Calculated properties

trigonal K3Na3Bi2 (P3m1), Rb incorporated on the K sublattice (next to 4 Bi, 1 K and 6 Na), substitution level 1/12 by DFT (PBEsol) → substitution energy E_sub 0.13 eV
alpha′-Ag3In (Pm-3m), Nb substituting for Ag, 1 in 24 by r2SCAN+D3(BJ) (remark: doubtful) → substitution energy E_sub 1.02 eV
CdSe (Fm-3m), Au substituting for Cd, 1 in 16 by r2SCAN meta-GGA → substitution energy E_sub 1.71 eV
rhombohedral BN, silicon atom occupying a nitrogen lattice site (Si_N), on 1 of 32 sublattice sites by HSE06 hybrid DFT (remark: doubtful: it includes the strain energy of another functional's geometry) → substitution energy E_sub 8.09 eV